P2O3 [P21] | r²SCAN+rVV10 | calculated band gap 3.25 eV